Computed values

formula	space group	functional	remark	result
ZnSnPAs	I2₁2₁2₁	rMS-RPBEl	doubtful: it includes the strain energy of another functional's geometry	formation energy from the elements -0.16 eV atom⁻¹
VCu	Pmma	MS-B86bl	-	electronic density of states near the Fermi level (within about 0.2 eV) 0.731 states/eV per atom; average band velocity magnitude at EF 3.545 10⁵ m/s